Formula, Symmetry, Method, net magnetization [μB/atom]
FeIr7, Fm-3m, r²SCAN, 0.00
Cu2In2SeS3, C2, HSE, 0.00
TaCo2B3, Pnma, r²SCAN, 0.29
CuPt-ordered InGaP2, R3m, HSE06+D3, 0.00